Computed values

r2SCAN+rVV10 gives orthorhombic KPdI4 (space group Pmmm, no. 47) a calculated band gap of 0.00 eV.

PBE gives tetragonal RbAlO2 (space group P41212, no. 92) a net moment of 0.00 μB per atom.

r2SCAN+rVV10 predicts that orthorhombic RbGd2AgS4 (space group Cmcm, no. 63) has a calculated band gap of 1.66 eV.

PBE predicts that orthorhombic CsLa2CuSe4 (space group Cmcm, no. 63) has a density of 5.32 g/cm³, an energy above competing phases of -21 meV/atom and a cohesive energy of 4.49 eV/atom.